Calculated properties

Calculations on LiScSe$_{2}$ [R$\bar{3}$m] with r²SCAN+rVV10 yield a density ρ of 4.29 g/cm3, a formation energy with respect to competing phases of -70 meV/atom and a cohesive energy (E$_{coh}$) of 4.65 eV per atom. Calculations on RbSe [P63/m] with r²SCAN yield a ΔH$_{f}$ of -1.07 eV per atom. With r²SCAN, of the electrons alone, at long wavelengths, we obtain for AsLi [P2$_{1}$2$_{1}$2$_{1}$] a refractive index n of 3.284 and an optical birefringence of 0.224. With PBEsol, we obtain for LaNi$_{2}$Sb$_{2}$ [P4/nmm] a lowest optical phonon frequency at Γ of -24 1/cm and a maximum phonon frequency ω$_{max}$ at the Gamma point (no NAC) of 234 1/cm. Calculations on ClGaSe [P2$_{1}$/m] with HSE06 yield a calculated minimum direct energy gap of 3.51 eV. Calculations on In$_{2}$Na$_{4}$O [Cmmm] with r²SCAN yield a mean atomic volume of 23.9 Å³ per atom. Calculations on Mg2SnO4 [Cmmm] with HSE06 yield a net magnetic moment μ of 0.00 μB per atom. With r²SCAN, we obtain for NaO$_{6}$RbTa$_{2}$ [Pmm2] a high-frequency dielectric constant ε$_{∞}$ (r2SCAN) of 4.75. Calculations on C$_{4}$In$_{2}$Sr [P6/mmm] with r²SCAN+rVV10, for the best-conducting or the mean polarisation (remark: above a zero of ε1 at 1.43 eV that is too damped to count) yield a ħω_p of the lowest plasmon (most conductive polarisation or polarisation average) of 8.22 eV. With r²SCAN, we obtain for SiBrCl [P21/m] (temperature: 300, carriers: holes, doping: 19) an optical dielectric constant (AMSET input) of 3.4. Calculations on CdO$_{4}$Sr$_{2}$Zn [Cm] with at 0 K, r²SCAN yield a largest clamped electro-optic coefficient of 1.89 pm/V, a clamped Pockels figure of merit n³r maximised over direction of 16.7 pm/V and a maximum ratio of clamped n³r to the dielectric constant in the field direction of 1.09 pm/V. Calculations on Sb2O2ICl [C2/m] with an independent-particle absorption spectrum (r²SCAN, shifted to HSE06's gap) yield an IPA optical dielectric constant of 4.55, a reciprocal dispersive power of 13.9, a spread of the absorption onset energy E$_{onset}$ between polarisations of 0.59 eV, an optical anisotropy Δn (350 nm) of 0.927, a 350 nm refractive index of 2.63 and a calculated absorption onset relative to the band gap of 0.20 eV.